formula & symmetry & theory & remark & result & lab value \\
\hline
CuAgGa2Po2Se2 & C2 & r2SCAN+rVV10 & - & energy of formation -0.27 eV per atom & - \\
α-Na$_{2}$UO$_{4}$ & - & r²SCAN & - & shear modulus 36.9 GPa; Young's modulus 93.2 GPa; Poisson ratio 0.26; density 5.97 g/cm³; hydrostatic bulk modulus 56.2 GPa; universal anisotropy index 2.0 & Na2UO4 (phase not stated): density 5.51 g/cm³ \\
VMn4Co10Si5 & R-3m & r²SCAN & metallic, and in good metals electrons carry most of the heat & bulk over shear modulus 1.85; longitudinal sound speed 7.29 km/s; transverse sound speed 4.09 km/s; mean sound speed 4.55 km/s; Debye temperature 610 K; minimum lattice thermal conductivity 1.7 W/(m K) & - \\
K(O$_{2}$)$_{4}$ & No. 1 & HSE & - & calculated least direct gap 0.84 eV & - \\
SrPd$_{2}$SbAs & No. 139 & r²SCAN & - & colour CIELAB (L*) 73; colour CIELAB (a*) 0.00; colour CIELAB (b*) 9; colour CIELAB (C*) 9 & - \\
Ba$_{2}$Rh$_{5}$Ga$_{4}$ & No. 69 & r²SCAN & - & states at the Fermi level per eV per atom of its element (Ba 5d) 0.21; states at the Fermi level per eV per atom of its element (Rh 4d) 0.46; states at the Fermi level per eV per atom of its element (Ga 4s) 0.039; states at the Fermi level per eV per atom of its element (Ga 4p) 0.40 & - \\
Ba$_{3}$MoO$_{6}$ & No. 12 & r²SCAN & - & mean Bader charge (Ba) 1.58 e; mean Bader charge (Mo) 2.88 e; mean Bader charge (O) -1.27 e & - \\
NbNi$_{4}$Ga & No. 12 & r²SCAN & - & electrons per atom (filled shells, Ga 4p) 2.6; band centre from the Fermi level (filled shells, Ga 4p) -3.95 eV & - \\
ordered YNi$_{2}$As$_{0.5}$P$_{1.5}$ & No. 115 & r²SCAN & - & field gradient Vzz (Y) 1.12 ×10²¹ V/m²; field gradient's asymmetry (Y) 0.10; field gradient Vzz (As) -12.8 ×10²¹ V/m²; field gradient's asymmetry (As) 0.00; quadrupole coupling size (As) 96.4 MHz; highest NQR line (As) 48.2 MHz & - \\
LaIr$_{2}$Zn$_{5}$ & No. 71 & r²SCAN & - & mean Bader charge (La) 1.57 e; mean Bader charge (Ir) -1.35 e; mean Bader charge (Zn) 0.23 e & - \\
Na$_{3}$OsN$_{3}$ & No. 63 & r²SCAN & - & cohesive energy with spin-orbit coupling 3.89 eV/atom & - \\
Ba$_{6}$Cu$_{11}$F$_{34}$ & No. 2 & r²SCAN & - & elastic constant (C11) 97.8 GPa; elastic constant (C12) 42.5 GPa; elastic constant (C13) 39.6 GPa; elastic constant (C22) 112 GPa; elastic constant (C23) 39.5 GPa; elastic constant (C33) 88.4 GPa & - \\
Mg$_{2}$In$_{2}$Bi$_{3}$ & No. 2 & r2SCAN+rVV10 & - & mean Bader charge (Mg) 1.50 e; mean Bader charge (In) 0.16 e; mean Bader charge (Bi) -1.10 e & - \\
C$_{10}$H$_{10}$MnN$_{4}$O$_{10}$ & No. 14 & r2SCAN+rVV10 shifted to the HSE06 gap & - & onset of direct absorption at 1 per μm 4.90 eV; calculated onset above band gap 1.51 eV; onset of direct absorption at 10 per μm 5.51 eV; direct absorption at 589 nm 0.00 per μm; efficiency of an ideal solar cell 0.5 μm thick by direct absorption 0.7 % & - \\
ZnGeAsP & I212121 & r²SCAN & - & electrons per atom (filled shells, Zn 3d) 10; band centre from the valence band top (filled shells, Zn 3d) -7.03 eV; electrons per atom (filled shells, Ge 4s) 1.3; band centre from the valence band top (filled shells, Ge 4s) -9.82 eV; electrons per atom (filled shells, Ge 4p) 2.4; electrons per atom (filled shells, As 4s) 1.7 & - \\
TiMo$_{6}$ & No. 166 & r²SCAN & - & bulk modulus 248 GPa & - \\
Nb$_{3}$AuSn & No. 11 & r²SCAN & - & states at Fermi level with spin-orbit coupling 0.54 per eV per atom & - \\
PdGaRhO$_{6}$ & No. 102 & r²SCAN & - & nearest neighbours (Rh–O) 1.94 Å; nearest neighbours (Ga–O) 1.95 Å; nearest neighbours (Pd–O) 1.97 Å & - \\
Na4GaCr3O8 & R-3m & r2SCAN+U & - & field gradient Vzz (Ga) 2.27 ×10²¹ V/m²; field gradient's asymmetry (Ga) 0.01; quadrupole coupling size (Ga) 9.38 MHz; highest NQR line (Ga) 4.69 MHz; field gradient Vzz (Cr) 1.00 ×10²¹ V/m²; field gradient's asymmetry (Cr) 0.24 & - \\
Hf$_{4}$AuZnC$_{2}$ & No. 187 & r²SCAN & - & energy of formation -0.69 eV per atom & - \\
Ti$_{2}$NbZn & No. 123 & r²SCAN & - & mean Bader charge (Ti) 0.86 e; mean Bader charge (Nb) -0.72 e; mean Bader charge (Zn) -1.00 e & - \\
BaIn$_{2}$As$_{2}$ & No. 166 & r2SCAN+rVV10 & - & states at the Fermi level 0.002 per eV per atom & - \\
HgBrCl & P21/m & r2SCAN+rVV10 & - & electrons per atom (filled shells, Hg 5d) 9.9; band centre from the valence band top (filled shells, Hg 5d) -5.57 eV; electrons per atom (filled shells, Br 4p) 5.5; band centre from the valence band top (filled shells, Br 4p) -1.53 eV; electrons per atom (filled shells, Cl 3p) 5.6; band centre from the valence band top (filled shells, Cl 3p) -1.94 eV & - \\
BaLa2Se4 & Pnma & r2SCAN+rVV10 & - & energy above hull 6 meV/atom; cohesive energy 5.45 eV/atom; density 5.61 g/cm³ & - \\